With r2SCAN, we obtain for orthorhombic N3Sr3V (Cmcm) an electron effective mass along c of 0.68 m_0, an electron mass parallel to the b-axis of 0.94 m_0 and an electron m* (∥ a) of 4.0 m_0.
With r2SCAN+U, we obtain for orthorhombic AlFeO5Ti (Cmc21) an electron effective mass along c of 4.2 m_0, an electron mass parallel to the b-axis of 6.5 m_0 and an electron m* (∥ a) of 13 m_0.
Calculations on CsKSnI4 (I4mm) with r2SCAN+rVV10 yield an electron effective mass in the ab plane of 0.15 m_0 and an electron effective mass along c of 8.8 m_0.
Calculations on SrPdNpO6 (P-31c) with r2SCAN yield an electron effective mass in the ab plane of 4.7 m_0 and an electron effective mass along c of 20 m_0.
Calculations on rhombohedral K4O8Pb3 (R-3m) with r2SCAN yield an electron effective mass in the ab plane of 0.36 m_0 and an electron effective mass along c of 0.58 m_0.
With r2SCAN, we obtain for rhombohedral KN2Pa (R-3m) an electron effective mass in the ab plane of 3.9 m_0 and an electron effective mass along c of 1.4 m_0.
Calculations on rhombohedral ISb2Te (R-3m) with r2SCAN+rVV10 yield an electron effective mass in the ab plane of 0.18 m_0 and an electron effective mass along c of 0.35 m_0.
Calculations on trigonal O8Re2Yb (P-3m1) with r2SCAN+rVV10 yield an electron effective mass in the ab plane of 1.1 m_0 and an electron effective mass along c of 2.5 m_0.
Calculations on Cu2V2O7 (Fdd2) with r2SCAN yield an electron effective mass along c of 13 m_0, an electron m* (∥ a) of 16 m_0 and an electron mass parallel to the b-axis of 18 m_0.
Calculations on hexagonal In2S5Zn2 (P63mc) with r2SCAN+rVV10 yield an electron effective mass in the ab plane of 0.20 m_0 and an electron effective mass along c of 0.18 m_0.
With r2SCAN+rVV10, we obtain for monoclinic AgS4SrTa (P21/m) an electron mass parallel to the b-axis of 0.88 m_0, a me* (5° from [100]) of 1.7 m_0 and an electron effective mass along a direction 5° from the reciprocal axis c* of 11 m_0.
With r2SCAN, we obtain for monoclinic AtO7Sr3 (Cm) an electron effective mass along a direction 18° from the reciprocal axis c* of 0.50 m_0, an electron mass parallel to the b-axis of 0.67 m_0 and a me* (18° from [100]) of 0.78 m_0.